Simulation summary

Calculations on a Pca2_1 HfO$_2$ (111) slab in vacuum (5 cation layers) (polar c axis, +3% in-plane biaxial strain, unpassivated) with r²SCAN+rVV10 (remark: not checked against measurements) yield an average cation Bader charge in cation layer 1 (counted from the positive polar surface) of 2.63 e, an average cation Bader charge in cation layer 2 (counted from the positive polar surface) of 2.66 e, an average cation Bader charge in cation layer 3 (counted from the positive polar surface) of 2.67 e, an average cation Bader charge in cation layer 4 (counted from the positive polar surface) of 2.67 e and an average cation Bader charge in cation layer 5 (counted from the positive polar surface) of 2.64 e.
Calculations on a Pca2_1 Hf$_{0.5}$Zr$_{0.5}$O$_2$ (100) slab in vacuum (6 cation layers) (c-axis polarization, alternating hafnium and zirconium planes, HF uptake of 2 per 26 Å² per side) with r²SCAN+rVV10 (remark: not checked against measurements) yield an average cation Bader charge in cation layer 1 (counted from the positive polar surface) of 2.72 e, an average cation Bader charge in cation layer 2 (counted from the positive polar surface) of 2.67 e, an average cation Bader charge in cation layer 3 (counted from the positive polar surface) of 2.67 e, an average cation Bader charge in cation layer 4 (counted from the positive polar surface) of 2.67 e, an average cation Bader charge in cation layer 5 (counted from the positive polar surface) of 2.67 e and an average cation Bader charge in cation layer 6 (counted from the positive polar surface) of 2.72 e.
Calculations on an isolated slab with 2 metal-atom layers built from bulk non-polar Pbcn ZrO$_2$ in the (110) orientation (symmetry-restricted bare slab, Miller indices for a 5.0 × 5.6 × 5.2 Å cell) with r²SCAN+rVV10 (remark: not checked against measurements; the Pbcn crystal isn't quite a minimum; keeps its phase only while its symmetry is held) yield a mean Bader charge of the cations in cation layer 1, counted inward from the surface and averaged over the two faces of 2.63 e.
Calculations on a free-standing β-Ga$_2$O$_3$ (010) slab (C2/m phase) with 9 cation layers (Miller indices referred to a 12.2 × 3.0 × 5.8 Å cell, clean surface) with r²SCAN+rVV10 (remark: not checked against measurements) yield a mean Bader charge of the cations in cation layer 1, counted inward from the surface and averaged over the two faces of 1.88 e, a mean Bader charge of the cations in cation layer 2, counted inward from the surface and averaged over the two faces of 1.92 e, a mean Bader charge of the cations in cation layer 3, counted inward from the surface and averaged over the two faces of 1.95 e, a mean Bader charge of the cations in cation layer 4, counted inward from the surface and averaged over the two faces of 1.95 e and a mean Bader charge of the cations in cation layer 5, counted inward from the surface and averaged over the two faces of 1.95 e.
Calculations on a free-standing (100) film of 8 cation layers cut from anatase (I41/amd) TiO2 (2×1 cell, with 4 HCl taken up on each face per 72 Å² cell) with r²SCAN+rVV10 (remark: not checked against measurements) yield a mean Bader charge of the cations in cation layer 1, counted inward from the surface and averaged over the two faces of 2.31 e, a mean Bader charge of the cations in cation layer 2, counted inward from the surface and averaged over the two faces of 2.35 e, a mean Bader charge of the cations in cation layer 3, counted inward from the surface and averaged over the two faces of 2.36 e and a mean Bader charge of the cations in cation layer 4, counted inward from the surface and averaged over the two faces of 2.36 e.
With r²SCAN+rVV10, we obtain for a free-standing (10-10) film of 13 cation layers cut from α (corundum, R-3c) Al2O3 (indexed on a 4.8 × 4.8 × 13.0 Å cell, bare) (remark: not checked against measurements) a mean Bader charge of the cations in cation layer 1, counted inward from the surface and averaged over the two faces of 2.49 e, a mean Bader charge of the cations in cation layer 2, counted inward from the surface and averaged over the two faces of 2.51 e, a mean Bader charge of the cations in cation layer 3, counted inward from the surface and averaged over the two faces of 2.51 e, a mean Bader charge of the cations in cation layer 4, counted inward from the surface and averaged over the two faces of 2.52 e, a mean Bader charge of the cations in cation layer 5, counted inward from the surface and averaged over the two faces of 2.52 e and a mean Bader charge of the cations in cation layer 6, counted inward from the surface and averaged over the two faces of 2.52 e.
With r²SCAN+rVV10, we obtain for a free-standing (0001) film of 4 cation layers cut from hexagonal (P-3m1) La2O3 (hkl for a 3.9 × 3.9 × 6.1 Å cell, ε$_{biax}$ = +2%, bare) (remark: not checked against measurements) a mean Bader charge of the cations in cation layer 1, counted inward from the surface and averaged over the two faces of 2.09 e and a mean Bader charge of the cations in cation layer 2, counted inward from the surface and averaged over the two faces of 2.08 e.
With r²SCAN+rVV10, we obtain for a substrate-free film of 9 cation planes cut parallel to (110) from a halite-type MgO crystal (Fm-3m) (uncovered surfaces) (remark: not checked against measurements) a mean Bader charge of the cations in cation layer 1, counted inward from the surface and averaged over the two faces of 1.65 e, a mean Bader charge of the cations in cation layer 2, counted inward from the surface and averaged over the two faces of 1.66 e, a mean Bader charge of the cations in cation layer 3, counted inward from the surface and averaged over the two faces of 1.67 e, a mean Bader charge of the cations in cation layer 4, counted inward from the surface and averaged over the two faces of 1.67 e and a mean Bader charge of the cations in cation layer 5, counted inward from the surface and averaged over the two faces of 1.67 e.
With r²SCAN+rVV10, we obtain for a free-standing (101) film of 6 cation layers cut from rutile (P42/mnm) SnO2 (with 1 × (O replaced by 2 F) on each face per 27 Å² cell) (remark: not checked against measurements) a mean Bader charge of the cations in cation layer 1, counted inward from the surface and averaged over the two faces of 2.60 e, a mean Bader charge of the cations in cation layer 2, counted inward from the surface and averaged over the two faces of 2.60 e and a mean Bader charge of the cations in cation layer 3, counted inward from the surface and averaged over the two faces of 2.60 e.